DFT results

| Compound | Space group | System | Theory | Remark | Result | observed |
|---|---|---|---|---|---|---|
| Pb4SSe3 | P21/m | neutral S vacancy, 32-atom cell | TASK | - | theoretical largest spacing between adjacent energy levels near the Fermi level 0.698 eV; theoretical electronic gap between occupied and empty levels 0.698 eV | - |
| Ga₆N₃P₂As | C222 | Hg dopant on a Ga site (HgGa) (site 2 of 2), x_Hg = 8.33% | HSE06 | doubtful: the cells may be in different spin or electronic states, so their differences needn't come from the stated change | theoretical largest spacing between adjacent energy levels near the Fermi level 0.430 eV | - |
| MgGa₂SnO₆ | P3̄m1 | neutral Sn monovacancy (VSn), cell size N_atoms = 40 | DD-r²SCANH | doubtful: the moment doesn't fit the electron count, so bands are partly filled on this k-mesh | theoretical largest spacing between adjacent energy levels near the Fermi level 1.504 eV; theoretical electronic gap between occupied and empty levels 0.000 eV; total spin magnetic moment of the cell 3.5 μ_B; max. atomic spin moment ms 0.507 μ_B | - |
| monoclinic WO₃ | P2₁/c | Pd dopant on a W site (PdW) (site 1 of 2), 1/8 substitution | HSE06 | doubtful | theoretical largest spacing between adjacent energy levels near the Fermi level 1.817 eV; total spin magnetic moment of the cell 0.500 μ_B; max. atomic spin moment ms 0.118 μ_B | undoped WO3 (monoclinic I (γ-WO3), P21/c): band gap = 2.71 eV (powder, quasi-cubic crystals, mixed {002}, {200}, {020} facets) |